DFT results

Compound	Space group	Method	Remark	Energy relative to the C2/c structure [meV/atom]
post-perovskite MgGeO3	Cmcm	PBE+D3(BJ)	doubtful: it includes the strain energy of another functional's geometry	83.44
alpha-quartz SiO2	P3221	non-SCC DFTB (tight binding)	-	-3.39